Calculated properties

Calculations on an O atom (bonded to 2 In and 2 Zn; 2.50 Å from the defect) at an O vacancy (charge 0; the missing O was bonded to 2 In and 2 Zn; nearest metals In at 1.5 Å, Zn at 1.8 Å, Zn at 2.2 Å, Ga at 3.0 Å and In at 3.1 Å) in In-Ga-Zn oxide (amorphous, 1:1:4 metal atomic ratio) with r2SCAN (remark: not checked against measurements; a learned potential made the glass; with the core hole its sign may differ) yield an initial-state O 1s binding-energy shift (relative to its element's mean in the defect-free film) of -0.49 eV and an initial-state O 1s binding-energy shift (relative to the same atom without the defect) of 0.16 eV.

With HSE06, we obtain for a Mg-on-Si substitution in 3C-silicon carbide (3C polytype, 0 charge state, S = 1, approximately C_3v symmetry) (remark: such values missed their lab check; not corrected for spin contamination) a zero-field splitting D (spin-spin part only) of 1651 MHz and a size of the zero-field splitting E (spin-spin part only) of 0.00 MHz.

Calculations on the wet-chemical oxidation of silicon by an aqueous NH3/H2O2 mixture as modeled at the Si-Si bond of the SiH(SiH3)F-SiH3 cluster (+3 explicit H2O, [preassociated etchant] = 1 M, stepwise oxidation) with ωB97M-V/SMD//B3LYP-D4 (remark: this method missed its lab check; no saddle was found, so a constrained structure stands in for it) yield a Gibbs energy of the first transition state relative to the separated reactants (Si-O forms and H transfer, 25 °C) of 33.4 kJ/mol.

Calculations on an Ag-on-Si substitution in β-silicon nitride (charge -1, spin 1, about Cs symmetry, nucleus: N with 2 Si at 1.67 to 1.68 Å and 1 Ag at 2.08 Å, 2.08 Å from the atom with the most spin) with DD-PBE0 on HSE06 geometries (remark: the sign means little, as η is near 1) yield a quadrupole coupling eQVzz/h of ¹⁴N of -3.69 MHz.

With LAK + Landauer transport, we obtain for B impurity at the Σ27 (115)/[1-10] symmetric tilt grain boundary in fcc Cu (interstitial solute, 1.0×10¹⁴ atoms/cm²) (remark: the same calculation in r2SCAN missed its lab check on pure metals' clean boundaries; may depend on the cell's size; may not be converged; the boundary changed form in its last relaxation) a specific resistance added to the clean boundary's of 0.071 fΩ m², a specific resistance of 0.195 fΩ m², a mean electron reflection probability of 18.0 % and a Landauer conductance per area of 0.9234 ×10¹⁵ S/m².

Calculations on Ni diffusion via vacancies in AlSc (Pm-3m) (occupying the Sc lattice site, associated with a missing Sc atom) with r2SCAN yield a Bader charge of Ni (in the lowest state) of -1.89 e, a magnetic moment of Ni (in the lowest state) of 0 μB, a relaxation volume (in the lowest state) of -21.9 Å³ and a shortest Ni-Al distance (in the lowest state) of 2.54 Å.

With r2SCAN+rVV10//rev-vdW-DF2, we obtain for CH3CH2CH adsorbed on the Al-terminated Ni2Al3(10-11) surface (remark: the same calculation in rev-vdW-DF2 missed its lab check) a formation energy (against CH4(g) and H2(g)) of 1.71 eV.

Calculations on a gain peak (mostly the Ge-H stretch of GeH3 bonded to Si; the lower in wavenumber of 2 such) in the infrared difference spectrum (after less before, reacting groups only, field normal to the surface, 20 cm-1 line width) of the step Ge2H6(g) → GeH3* + GeH3* (at two top atoms that face each other across a trough (bare Si and bare Si)) on otherwise H-covered Si(110) (1.3 nm² cell) with r2SCAN+rVV10 (remark: not checked against measurements; the product may have lower forms) yield an infrared intensity gained (per cell, as that of one line of the same height) of 45 km/mol.

Calculations on the vacancy-Hf pair (V_O–Hf_Si) in alpha-quartz silica (P3221) (charge +2, atom: Hf with 6 O at 1.88 to 2.59 Å, part of the defect) with PBEsol ΔSCF on r2SCAN geometries (remark: such values missed their lab check, which had only other elements; an unsure alignment; the frozen core may make Hf's shifts 10 to 20% too large) yield a core-level Hf 4f binding-energy shift (relative to Hf on Si's site at charge 0) of 1.98 eV.

Calculations on an isolated S adatom on the bare TiC(100) surface with transition-state theory on RPBE with r2SCAN+rVV10's prefactor (remark: the same calculation in r2SCAN+rVV10 missed its lab check on barriers) yield a rate per path of hopping in the easiest direction (25 °C) of 7.5 s⁻¹, a rate per path of hopping in the easiest direction (100 °C) of 1200 s⁻¹, a rate per path of hopping in the easiest direction (250 °C) of 390000 s⁻¹ and a rate per path of hopping in the easiest direction (400 °C) of 9.5e+06 s⁻¹.

With TASK, we obtain for V_Si near the interface of SiO2 on the polar faces of 4H-SiC (depth 0.7 Å in the 4H-SiC, SiO2 on Si-face (0001), interface 1) (remark: one site in one model; the defect moves or rebonds away from this site; includes a wider rearrangement of the stack; the same calculation in HSE06 missed its lab check) a transition level above valence band of 4H-SiC (+2/+1) of 0.52 eV, a transition level above valence band of 4H-SiC (+1/0) of 1.98 eV, a transition level above valence band of 4H-SiC (+1/-2) of 1.68 eV and a transition level above valence band of 4H-SiC (0/-2) of 1.53 eV.

With ωB97M-V/C-PCM//B3LYP-D4, we obtain for F⁻-induced Si-N bond rupture with NH4⁺ present in the Si(CH2SiH3)(OH)2-NHSiH3 cluster model of SiCN in aqueous media (3 additional explicit water molecules, 1 M preassociated etchant, associative pathway) (remark: this method missed its lab check) a Gibbs energy of the product complex relative to the separated reactants (25 °C) of -2.5 kJ/mol.

Calculations on the reaction HfCl4 → HfCl3* + Cl* (dissociative adsorption) on amorphous HfO2 with no terminating surface groups (periodic cell with a 1.19 nm² cross section) with RPBE//r2SCAN+rVV10 (remark: r2SCAN+rVV10 missed its lab check on barriers; a higher saddle may lie on the way; a lower path may exist; one patch of a glass that a learned potential made) yield an activation barrier (from the adsorbed state) of 1.35 eV.

Calculations on N_O with added H near the a-HfO2/a-In3GaZn2O8 interface (2.6 angstroms inside the In3GaZn2O8 (amorphous) from interface 1) with HISS (remark: one site in one model; includes a wider rearrangement of the stack; the passivant doesn't stay bonded at the defect; not checked against measurements) yield a binding energy (positive if bound) relative to a free H atom (charge +1 before and after) of 3.56 eV.

Calculations on Hhfac adsorbed on Al/Cu-terminated θ-CuAl2(101) (Hhfac: hexafluoroacetylacetone (enol)) with rev-vdW-DF2 yield a shortest bond from adsorbate O to surface Al of 1.77 Å, a shortest bond from adsorbate C to surface Cu of 2.04 Å, a longest O-C bond length within the adsorbate of 1.51 Å, a longest C-C bond length within the adsorbate of 1.52 Å and a longest C-F bond length within the adsorbate of 1.38 Å.

Calculations on Si3Ge (P-4m2) with Be on 2.08% of the Si sites (7.5×10²⁰ cm⁻³) (ordered alloy, periodic array of neutral dopants, site beside 2 Si and 2 Ge, at the undoped r2SCAN lattice, site symmetry mm2, no spin-orbit coupling) with TASK on r2SCAN geometries (remark: not checked against measurements; another form is close in energy, and other methods may prefer it) yield a Fermi level below the valence band edge of 0.438 eV and a Fermi level below the conduction band edge of 1.099 eV.

With PBEsol on HSE06 geometries, we obtain for an Ir interstitial defect in wurtzite gallium nitride (charge +2, spin 1/2, about Cs symmetry, nucleus: Ga with 3 N at 1.86 to 2.08 Å and 1 Ir at 2.33 Å, 2.33 Å from the atom with the most spin, mean of 2 alike) (remark: this charge is never the stable one; the isotropic part lacks core polarization) an isotropic ⁶⁹Ga hyperfine coupling a of -9.83 MHz and an axial ⁶⁹Ga hyperfine coupling b (A∥ = a + 2b) of 2.54 MHz.

With LDA, we obtain for polar orthorhombic (Pca21) Hf0.5Zr0.5O2 with Sc on 3.12% of the cation sites and H on 1.56% of the anion sites (stress-free, one quasi-random Zr16Hf15ScO63H cell) (remark: not checked against measurements) a mean optical permittivity of 5.34.

With r2SCAN-D4//ωB97X-D3(BJ), we obtain for the gas-phase dissociation Mg(iPr)2 → Mg(iPr) + iPr (remark: not checked against measurements) a bond dissociation energy at 0 K of 1.72 eV.

Calculations on the gas-phase reaction Rh(OH)Cl2 + H2O → Rh(OH)2Cl + HCl with collision-limit rate theory on ωB97M-V//ωB97X-D3(BJ) (remark: this method missed its lab check on rates; no saddle was found, and the real rate may be far lower; a ground state's spin is unsure) yield a log10 of an upper bound on the reaction probability per collision (100 °C, high-pressure limit) of -6.3, a log10 of an upper bound on the reaction probability per collision (200 °C, high-pressure limit) of -5.1, a log10 of an upper bound on the reaction probability per collision (300 °C, high-pressure limit) of -4.3 and a log10 of an upper bound on the reaction probability per collision (400 °C, high-pressure limit) of -3.7.

Calculations on an O atom (bonded to 2 In, 1 Ga and 1 Zn; to 1 In, 1 Ga and 1 Zn without the defect; 3.73 Å from the defect) at interstitial H (charge -1; as a hydroxyl; nearest metals In at 2.5 Å, Zn at 2.6 Å, In at 2.7 Å, In at 2.7 Å and Zn at 2.8 Å) in In-Ga-Zn oxide (amorphous, 1:2:1 metal atomic ratio) with HSE06 on r2SCAN geometries (remark: such values missed their lab check; a learned potential made the glass; it may ionize in a larger cell; metals trap two of the electrons, and in HSE06 such forms are almost never as stable as charge +1; includes a lasting rearrangement of the glass) yield a quadrupole coupling C_Q of ¹⁷O of 3.70 MHz.

Calculations on a zero-bias junction of w-Al0.67Sc0.33N(0001) with Ti-terminated TiN(111) on both sides (8 cation planes thick, ordered alloy with zigzag chains of the rarer cation, rock-salt TiN strained to fit the film, single domain, with Al in place of the metal of the electrode's first plane at its top interface, polarized toward the top interface) with r2SCAN+rVV10 (remark: not checked against measurements; the electrode is strained by up to 5.6%) yield an out-of-plane polarization in the film's middle as a share of the bulk's of 105 %.

Calculations on the splitting of surface-bound NH3 into surface-bound NH2 and H on the Al/Ni-terminated (110) face of NiAl already carrying 6.4 NH adsorbates per square nanometer (simulation cell of 0.94 nm² in the surface plane) with RPBE//rev-vdW-DF2 yield a reverse activation barrier from the separately adsorbed products of 1.05 eV, an energy of the transition state relative to the gas-phase reactant of 0.92 eV and an energy of the transition state less that on the clean surface, both relative to the gas of 0.14 eV.

Calculations on cubic ZnS (F-43m) with Cl on 6.25% of the S sites (1.6×10²¹ cm⁻³) (periodic array of neutral dopants, at the undoped r2SCAN lattice, no spin-orbit coupling) with LAK on r2SCAN geometries (remark: not checked against measurements) yield a number of free electrons per dopant of 1.

With r2SCAN molecular dynamics, we obtain for the recoil ejection of GeBr2 from the surface of initially bare Ge(100), with buckled dimers (p(2×2)), then modified (added Br: 12.5 per nm²) (kick along the outward normal to the group GeBr2 as a whole, which has 2 Ge-Ge bonds to the surface and whose Ge lies 1.57 Å below the highest atom, 1.28 nm² cell at 0 K, one trajectory after a recoil of 3.29 eV) a gain in potential energy (at 33.32 fs) of 0.56 eV, a gain in potential energy (at 68.79 fs) of 1.27 eV, a gain in potential energy (at 116.79 fs) of 1.93 eV, a gain in potential energy (at 176.79 fs) of 2.15 eV, a gain in potential energy (at 248.79 fs) of 2.33 eV and a gain in potential energy (at 326.79 fs) of 2.46 eV.

With rev-vdW-DF2, we obtain for the reaction HCHO* → HCO* + H* on Mo(110) precovered with 12.5 CO per nm² (1.12 nm² cell) (remark: not checked against measurements) a reaction energy (each species adsorbed separately) of -0.33 eV.

With HSE06, we obtain for a single Si vacancy in the near-interface region of Si3N4 on (001)-oriented Si (5.4 Å into Si from interface 1, 4-fold Si-coordinated site) (remark: one site in one model; this method missed its lab check) a vertical level above valence band of Si (charge -1 to -2) of 1.45 eV, a relaxation energy after the vertical transition (charge -1 to -2) of 0.33 eV, a vertical level above valence band of Si (charge -2 to -1) of 0.79 eV, a relaxation energy after the vertical transition (charge -2 to -1) of 0.33 eV and a mass-weighted displacement ΔQ between the charge states (-1/-2) of 3.3 amu^½ Å.

With HSE06, we obtain for a Zn-on-Sn substitution in rutile tin dioxide (P42/mnm) (net spin moment: 1 μB for charge -1, 0 μB for charge -2) a transition level above valence band (-1/-2) of 1.23 eV and a transition level below conduction band (-1/-2) of 1.63 eV.

Calculations on gaseous BBr3(SMe2) (name: tribromo(dimethyl sulfide)boron) with binary-encounter-Bethe (BEB) theory on G0W0 levels//ωB97X-D3(BJ) (remark: not checked against measurements) yield an electron-impact ionization rate coefficient (Maxwellian electrons, kT = 2 eV) of 9.4e-16 m³/s, an electron-impact ionization rate coefficient (Maxwellian electrons, kT = 3 eV) of 7.2e-15 m³/s, an electron-impact ionization rate coefficient (Maxwellian electrons, kT = 5 eV) of 4.3e-14 m³/s and an electron-impact ionization rate coefficient (Maxwellian electrons, kT = 10 eV) of 2e-13 m³/s.

Calculations on the gas-phase protolysis RuF5 + CH3CH2OH → Ru(CH3CH2O)F4 + HF with transition-state theory with Eckart tunneling on PBE0-D3(BJ)//ωB97X-D3(BJ) (remark: the same calculation in ωB97M-V missed its lab check on rates; in ωB97M-V at 300 °C it's limited by collisions, so only an upper bound; overstated, as the saddle lies below the reactants) yield a log10 of the rate constant in cm³ molecule⁻¹ s⁻¹ (100 °C, high-pressure limit) of -9.4, a log10 of the rate constant in cm³ molecule⁻¹ s⁻¹ (200 °C, high-pressure limit) of -9.4, a log10 of the rate constant in cm³ molecule⁻¹ s⁻¹ (300 °C, high-pressure limit) of -9.4 and a log10 of the rate constant in cm³ molecule⁻¹ s⁻¹ (400 °C, high-pressure limit) of -9.3.

Calculations on surface reaction Si3H8* → SiH3SiH2* + SiH3* over Si-terminated tetragonal MoSi2(112) pre-covered by 6.5 Br atoms per square nanometre (simulation cell of 1.24 nm² in the surface plane) with harmonic transition-state theory on r2SCAN+rVV10//rev-vdW-DF2 (remark: the same calculation in rev-vdW-DF2 missed its lab check on clean surfaces' barriers; the surface itself rearranges; the layer rearranges into a higher form than its reference, and a lower one may exist; the layer has a lower arrangement that the search missed; the barrier may be too high, as the path starts above the reactants' lowest state) yield a log10 of the backward rate constant in s⁻¹ (300 °C, per site at unit coverages) of -3.4.

With rev-vdW-DF2, we obtain for an ordered monolayer of the phosphonic acid C11H23O3P (R-PO(OH)2 → RPO3H* + H*, R = undec-10-enyl, H* on a surface anion) on clean (101) facet of anatase-phase TiO2 (2.58 molecules/nm², 1 per cell) (remark: not checked against measurements) a reaction energy per molecule (from the uncoated surface and the gas, negative if favourable) of -3.00 eV and a reaction energy per area (from the uncoated surface and the gas, negative if favourable) of -7.8 eV/nm².